[r²SCAN] Ga5 Si1 Sr1 (P4/mmm): net moment = 0.00 μB per atom
[Boltzmann equation in PET-MAD, on a structure that the potential relaxed and DFT didn't] lithium scandium tetrafluoride (P2/c), temperature: 300: mean lattice thermal conductivity at 300 K by the Boltzmann equation in a learned potential = 2.53 W/(m K), lattice thermal conductivity in its best direction at 300 K by the Boltzmann equation in a learned potential = 2.82 W/(m K), lattice thermal conductivity in its worst direction at 300 K by the Boltzmann equation in a learned potential = 2.37 W/(m K), ratio of the best direction's lattice thermal conductivity to the worst's at 300 K by the Boltzmann equation in a learned potential = 1.19, mean lattice thermal conductivity with one isotope of each element at 300 K by the Boltzmann equation in a learned potential = 2.53 W/(m K), mean width of the phonons, as a share of their frequency, at 300 K by the Boltzmann equation in a learned potential = 6.00 %
[r²SCAN] (110)-oriented orthorhombic magnesium silicon nitride surface (Pna21): surface energy = 2.15 J/m²
[r²SCAN] Fe3 Zn1 (Fm-3m): shear modulus = 52 GPa, Young's modulus = 142 GPa
[r2SCAN+U] MoO3 (P63): shear modulus = 54 GPa, Young's modulus = 131 GPa
[r2SCAN+rVV10] Pb3 Sb1 Te2 (P-3m1): spin polarisation of the current, negative for the minority spin = 0.00 %, root-mean-square Fermi velocity = 5.24 10⁵ m/s, lowest plasma frequency of any direction = 3.78 eV, resistivity times mean free path = 16.6 10⁻¹⁶ Ω m², resistivity times mean free path, along the best axis = 15.6 10⁻¹⁶ Ω m², resistivity times mean free path, along the worst axis = 18.9 10⁻¹⁶ Ω m²
[Boltzmann equation in PET-MAD, on a structure that the potential relaxed and DFT didn't] Ru1 Sb1 Te1 (P21/c), temperature: 300: mean lattice thermal conductivity at 300 K by the Boltzmann equation in a learned potential = 18.38 W/(m K), lattice thermal conductivity in its best direction at 300 K by the Boltzmann equation in a learned potential = 19.21 W/(m K), lattice thermal conductivity in its worst direction at 300 K by the Boltzmann equation in a learned potential = 17.21 W/(m K), ratio of the best direction's lattice thermal conductivity to the worst's at 300 K by the Boltzmann equation in a learned potential = 1.12, mean lattice thermal conductivity with one isotope of each element at 300 K by the Boltzmann equation in a learned potential = 19.35 W/(m K), mean width of the phonons, as a share of their frequency, at 300 K by the Boltzmann equation in a learned potential = 0.27 %
[r²SCAN] (10-1)-oriented Ga2 O6 Rh1 Sc1 surface (P-1): surface energy = 0.91 J/m²
[phonons at Γ and the response to a field (r2SCAN+rVV10)] ordered CdSe1.5S0.5 (Pm): static permittivity, as AMSET was given it = 15.3, polar phonon's effective energy = 19 meV
[r2SCAN+U] (01-12)-oriented B2 Ni1 O6 Zr1 surface (R-3): ionization potential = 7.95 eV
[r²SCAN] (001)-oriented C1 Ga1 Nb3 surface (Cmcm): surface energy = 2.56 J/m²
[r²SCAN] V2Mn3Ge3 (P63/mcm): largest atomic moment = 3.61 μB, magnetisation = 0.99 T, size of the spin polarisation at Fermi level = 4 %, lead of parallel spins over the best other order = 12 meV per magnetic atom
[r2SCAN+rVV10] Cu1 Rb1 S3 Te1 (P213): bulk modulus = 15 GPa
[strained cells' stresses (r2SCAN+rVV10)] Bi1 Si1 Te3 (R-3), temperature: 900, bands: hse06, carriers: holes, doping: 19: longitudinal modulus, as AMSET was given it = 41 GPa
[DD-r2SCANH with spin-orbit coupling] As1 I3 Zn3 (Pmm2): excess of the least direct gap over the band gap by DD-r2SCANH = 0.00 eV
[r²SCAN] Mn5 N5 Ni1 (P4/nmm): energy of formation = -0.53 eV per atom